First-principles data

Cs2LiGdI6 (space group P63mc) was studied in PBE, where its density equals 3.85 g/cm³, its energy above competing phases equals 61 meV/atom and its cohesive energy equals 2.88 eV/atom.
Within r2SCAN+rVV10, LaYI3 (space group No. 12) is found to have a density of 5.18 g/cm³, an energy above competing phases of 60 meV/atom and a cohesive energy of 3.96 eV/atom.
Within r2SCAN+rVV10, Tl4HgTe3 (space group No. 72) is found to have a density of 8.98 g/cm³, an energy above competing phases of 8 meV/atom and a cohesive energy of 2.50 eV/atom.
Within r2SCAN, NbMnBe (space group No. 189) is found to have a density of 6.71 g/cm³, an energy above competing phases of -23 meV/atom, a cohesive energy of 4.64 eV/atom and a states at Fermi level of 0.38 per eV per atom.
Within PBE, CuMn2B3O12 (space group No. 5) is found to have a density of 2.45 g/cm³, an energy above competing phases of 15 meV/atom and a cohesive energy of 5.36 eV/atom.
When ZrNI (FeOCl type, Pmmn) is measured, the density is 5.31 g/cm³ (X-ray density, X-ray powder diffraction). Within r2SCAN+rVV10, ZrNI (space group R-3m) is found to have a density of 6.10 g/cm³, an energy above competing phases of 14 meV/atom and a cohesive energy of 5.73 eV/atom.
Ca2CrReO6 (space group No. 225) was studied in r2SCAN, where its density equals 6.03 g/cm³, its energy above competing phases equals 69 meV/atom, its cohesive energy equals 5.75 eV/atom and its states at Fermi level equals 0.23 per eV per atom.
In the lab, B2O3 (amorphous, glass) shows a density of 1.83 g/cm³ (water-free reference density). In the lab, B2O3 (phase not stated) shows a cohesive energy of 3145.7 kJ/mol (298 K, standard enthalpy of atomisation). diboron trioxide (space group No. 33) was studied in PBE, where its density equals 1.77 g/cm³ and its cohesive energy equals 6.74 eV/atom.
Experimentally, GdSI (hexagonal, P-6) has a density of 4.98 g/cm³ (X-ray density). Within r2SCAN+D3, GdSI (space group No. 59) is found to have a density of 4.99 g/cm³ and an energy above competing phases of 13 meV/atom.
Within PBE, KRuO3 (space group No. 63) is found to have a density of 4.54 g/cm³, an energy above competing phases of 120 meV/atom, a cohesive energy of 4.53 eV/atom and a states at Fermi level of 0.53 per eV per atom.
Ta4CoP (space group P4/mcc) was studied in r2SCAN, where its density equals 14.58 g/cm³, its cohesive energy equals 7.13 eV/atom and its states at Fermi level equals 0.49 per eV per atom.
Hf2IrAl3 (space group No. 194) was studied in r2SCAN, where its density equals 10.50 g/cm³, its energy above competing phases equals -23 meV/atom, its cohesive energy equals 5.89 eV/atom and its states at Fermi level equals 0.54 per eV per atom.
Within r2SCAN, KCuMoS4 (space group No. 82) is found to have a density of 3.11 g/cm³, an energy above competing phases of 11 meV/atom and a cohesive energy of 4.01 eV/atom.
BiIrS3 (space group No. 62) was studied in r2SCAN+rVV10, where its density equals 8.26 g/cm³, its energy above competing phases equals 12 meV/atom and its cohesive energy equals 4.37 eV/atom.
Within r2SCAN, BeCN2 (space group No. 122) is found to have a density of 2.16 g/cm³ and a cohesive energy of 5.78 eV/atom.
Within r2SCAN+rVV10, Nb2Br7F3 (space group C2) is found to have a density of 3.88 g/cm³, an energy above competing phases of 14 meV/atom and a cohesive energy of 3.91 eV/atom.
Within r2SCAN, LaAuSn (space group Pnma) is found to have a density of 9.73 g/cm³, an energy above competing phases of 29 meV/atom, a cohesive energy of 4.47 eV/atom and a states at Fermi level of 0.34 per eV per atom.
As measured, CuMn2O4 (Fd-3m) has a density of 5270 kg/m³. copper manganite (space group No. 74) was studied in r2SCAN, where its density equals 5.45 g/cm³ and its states at Fermi level equals 0.03 per eV per atom.
Within r2SCAN+rVV10, Nb3Se2I4 (space group No. 9) is found to have a density of 6.08 g/cm³ and a cohesive energy of 4.24 eV/atom.
Rb2AuAs (space group No. 152) was studied in r2SCAN, where its density equals 5.09 g/cm³, its energy above competing phases equals 35 meV/atom and its cohesive energy equals 2.51 eV/atom.
Within HSE06, SrAuP (space group No. 194) is found to have a density of 7.55 g/cm³ and an energy above competing phases of -115 meV/atom.
LiCo2AsP (space group No. 123) was studied in r2SCAN, where its density equals 5.73 g/cm³, its energy above competing phases equals 85 meV/atom, its cohesive energy equals 3.91 eV/atom and its states at Fermi level equals 0.47 per eV per atom.
Within r2SCAN+rVV10, Mn3Fe2Cl12 (space group No. 148) is found to have a density of 3.26 g/cm³ and a cohesive energy of 3.51 eV/atom.
As measured, PbSe (Fm-3m) has a cohesive energy of 523 kJ/mol (heats of formation). As measured, PbSe (clausthalite, Fm-3m) has a density of 8.1 g/cm³ (288 K). Within r2SCAN+rVV10, PbSe (space group I41/a) is found to have a density of 8.13 g/cm³, an energy above competing phases of 102 meV/atom and a cohesive energy of 3.47 eV/atom.
K3PtAuC4 (space group No. 186) was studied in r2SCAN, where its density equals 3.89 g/cm³, its energy above competing phases equals 169 meV/atom and its cohesive energy equals 4.69 eV/atom.
Fe2VO5 (space group No. 2) was studied in r2SCAN, where its density equals 4.45 g/cm³, its energy above competing phases equals 75 meV/atom and its cohesive energy equals 5.49 eV/atom.
When Fe2O3 (R-3c) is measured, the cohesive energy is 4.9838 eV per atom (298 K). When Fe2O3 (trigonal, R-3c) is measured, the density is 5240 kg/m³ (293 K). diiron trioxide (space group No. 5) was studied in r2SCAN, where its density equals 4.94 g/cm³, its energy above competing phases equals 42 meV/atom and its cohesive energy equals 5.22 eV/atom.
Within r2SCAN+rVV10, MnNiSn (space group No. 216) is found to have a density of 7.62 g/cm³, a cohesive energy of 4.16 eV/atom and a states at Fermi level of 0.586 per eV per atom.
Within r2SCAN, UHf2N4 (space group No. 63) is found to have a density of 12.23 g/cm³ and a cohesive energy of 7.19 eV/atom.
KVWCl6 (space group P312) was studied in r2SCAN+U+rVV10, where its density equals 3.34 g/cm³ and its energy above competing phases equals 8 meV/atom.
RbNaNiP2 (space group No. 63) was studied in r2SCAN, where its density equals 3.43 g/cm³, its energy above competing phases equals -16 meV/atom and its cohesive energy equals 3.22 eV/atom.
NaRhSe2 (space group No. 164) was studied in PBEsol, where its density equals 5.85 g/cm³.